DFT results

When a Te-on-I substitution in Br1 I1 Pb1 (R-3m) (sublattice concentration 1/8) is calculated with DD-PBE0, the computed widest DOS gap near the Fermi level E_F is 1.986 eV, the computed gap between the highest occupied and lowest unoccupied levels is 0.445 eV, the total spin magnetic moment of the cell is 1 Bohr magnetons and the largest atomic spin magnetic moment is 0.380 Bohr magnetons.
When Sn substituting for Sb (5-fold site) in La2PtNi4Sb3 (C222) (1 in 9) is calculated with optB88-vdW, the DOS within ~0.4 eV of E_F is 0.734 states/eV per atom.
We ran r2SCAN+rVV10 on neutral interstitial Li in Na1 O2 Y1 (C2/c) (supercell size: 32 atoms) and found that its computed widest DOS gap near the Fermi level E_F is 4.845 eV and its computed gap between the highest occupied and lowest unoccupied levels is 0.000 eV.
When Co4 Rh1 Ru2 (Cm) is calculated with PBEsol, the DOS within ~0.4 eV of E_F is 1.342 states/eV per atom, the spin polarization P close to the Fermi level is -21.25 % and the largest atomic spin magnetic moment is 1.615 Bohr magnetons.